Simulation summary

A vacancy on the Al sublattice complexed with Hf at the Al position in wurtzite AlN (P6<sub>3</sub>mc, no. 186) (lowest-energy configuration for each charge state) was studied in HSE06 (remark: not checked against measurements), where its transition level above valence band (0/-1) equals 1.99 eV, its pressure coefficient of the transition level's height above the valence band (0/-1) equals -1 meV/GPa and its pressure coefficient of the transition level's depth below the conduction band (0/-1) equals 44 meV/GPa.

Within DD-RSH-CAM, interstitial Cu in tetragonal perovskite TiBaO<sub>3</sub> (remark: the perfect host is probably unstable at 0 K; a lower state may be missing; less sure for a partly filled d or f shell; this method missed its lab check) is found to have a transition level above valence band (+3/+2) of 0.71 eV, a transition level below conduction band (+3/+2) of 3.65 eV, a transition level above valence band (+2/+1) of 3.79 eV and a transition level below conduction band (+2/+1) of 0.56 eV.

Within HSE06, F on O's site next to a vacancy of O in monoclinic HfO2 (P21/c) (on the O site with 4 Hf neighbours at a mean 2.20 Å and the O site with 3 Hf neighbours at a mean 2.08 Å, net spin 1 μB at charge 0 and 0 μB at charge -1) is found to have a transition level above valence band (0/-1) of 5.39 eV and a transition level below conduction band (0/-1) of 0.33 eV.

Within DD-RSH-CAM, As at the Be position in wurtzite BeO (P6<sub>3</sub>mc, no. 186) (remark: an unsure finite-size correction; the host's gap may be too wide) is found to have a transition level above valence band (-3/-5) of 10.07 eV and a transition level below conduction band (-3/-5) of 1.60 eV.

Interstitial Mg in α-GeTe (R3m, no. 160) was studied in HSE06 (remark: a lower state may be missing; spin-orbit coupling matters here, and is left out; this method missed its lab check), where its transition level above valence band (+2/0) equals 0.65 eV and its transition level below conduction band (+2/0) equals 0.08 eV.

Within r2SCAN, one N atom replacing one O atom in amorphous Ga-Zn oxide (Ga:Zn atomic ratio 1:5) (in place of an O atom that had two Ga neighbors at 1.82 and 1.84 Å and one Zn neighbor at 1.98 Å) (remark: a learned potential made the glass; not checked against measurements, and a related check on crystals missed; one site in one model; the holes would rather be in the valence band) is found to have a transition level above valence band (+1/-1) of -0.19 eV.

In on Sn's site in rutile SnO2 (P42/mnm) was studied in HSE06 (remark: a lower state may be missing; the host's gap may be too narrow; not checked against measurements), where its transition level above valence band (0/-1) equals 0.52 eV and its transition level below conduction band (0/-1) equals 2.34 eV.

Within r2SCAN+rVV10, an extra S atom on the surface of free-standing puckered monolayer GeS (remark: an unsure charge correction; such values missed their lab check) is found to have a transition level above valence band (+2/+1) of -0.69 eV, a transition level below conduction band (+2/+1) of 2.67 eV and a transition level relative to the vacuum level (+2/+1) of -6.02 eV.

Interstitial Ru in ferroelectric orthorhombic ZrO<sub>2</sub> was studied in r2SCAN with HSE06 band edges (remark: a lower state may be missing; less sure for a partly filled d or f shell; an unsure finite-size correction; the host's gap may be too narrow), where its transition level above valence band (+4/+3) equals 1.13 eV and its transition level below conduction band (+4/+3) equals 4.37 eV.

An oxygen–gallium divacancy in ZnGaInO<sub>4</sub> (P2/m, no. 10) (cation-ordered structure, O site coordinated by 2 Ga + 2 Zn, average distance 2.03 Å, total magnetic moment 1 μB for q = +2 and 2 μB for q = +1, metastable configuration for q = +1) was studied in r2SCAN (remark: one charge is never the lowest (negative U); a lower electronic state was found; one charge would lose its carrier to a band; this method missed its lab check), where its transition level above valence band (+2/+1) equals 1.99 eV and its transition level below conduction band (+2/+1) equals -0.20 eV.

Within HSE06, P at the Si position in alpha-quartz SiO<sub>2</sub> (P3<sub>2</sub>21, no. 154) (N↑ − N↓ equivalent to 0 μB at q = +1 and 1 μB at q = 0) (remark: one charge is never the lowest (negative U)) is found to have a transition level above valence band (+1/0) of 6.42 eV and a transition level below conduction band (+1/0) of 1.40 eV.

Within HSE06 + a hydrogenic model with r2SCAN's band mass, Sb at the C position in zinc-blende SiC (remark: this method missed its lab check) is found to have a transition level above valence band (+1/0) of 2.19 eV and a transition level below conduction band (+1/0) of 0.04 eV.

Within r2SCAN+rVV10 + spin-orbit coupling, an adatom of K on free-standing monolayer 2H-MoTe2 (remark: depends on the cell's size; a carrier spreads over the cell; such values missed their lab check) is found to have a transition level above valence band (+1/0) of 0.76 eV, a transition level below conduction band (+1/0) of 0.28 eV and a transition level relative to the vacuum level (+1/0) of -4.19 eV.

substitutional Si on the Hf site in freestanding 1T-HfS<sub>2</sub> monolayer was studied in dielectric-dependent range-separated hybrid r2SCAN (remark: such values missed their lab check), where its transition level above valence band (+2/0) equals 0.60 eV, its transition level below conduction band (+2/0) equals 2.46 eV and its transition level relative to the vacuum level (+2/0) equals -6.90 eV.

Mo_S in free-standing monolayer 2H-MoS<sub>2</sub> under 2% biaxial tensile strain was studied in r2SCAN+rVV10 (remark: such values missed their lab check), where its transition level above valence band (+1/0) equals 0.12 eV, its transition level below conduction band (+1/0) equals 1.17 eV, its transition level relative to the vacuum level (+1/0) equals -5.89 eV, its transition level above valence band (0/-1) equals 1.11 eV, its transition level below conduction band (0/-1) equals 0.19 eV and its transition level relative to the vacuum level (0/-1) equals -4.91 eV.

Within rev-vdW-DF2, tantalum substituting for tungsten in a free-standing 2H Janus WSSe single layer (remark: such values missed their lab check) is found to have a transition level above valence band (0/-1) of 0.47 eV, a transition level below conduction band (0/-1) of 1.28 eV and a transition level relative to the vacuum level (0/-1) of -5.17 eV.